First-principles data

At the r2SCAN+rVV10//rev-vdW-DF2 level, NH3(a) + I(a) → NH2(a) + HI(a) on Al3Ta(110) (Al-terminated) (remark: the same calculation in rev-vdW-DF2 missed its lab check; a lower minimum lies just before the saddle) shows an activation barrier from the separately adsorbed reactants of 1.53 eV.
At the HSE06 on r2SCAN geometries level, an In atom (bonded to 5 O; 2.82 Å from the defect) at an O vacancy holding one H (charge -1; as H on metal; the missing O was bonded to 3 In; nearest metals In at 1.4 Å, In at 1.9 Å, In at 2.3 Å, In at 3.1 Å and In at 3.8 Å) in amorphous In2O3 (remark: such values missed their lab check, which had only other elements; a learned potential made the glass; metals trap two of the electrons, and in HSE06 such forms are almost never as stable as charge +1) shows a quadrupole coupling C_Q of ¹¹⁵In of 272 MHz.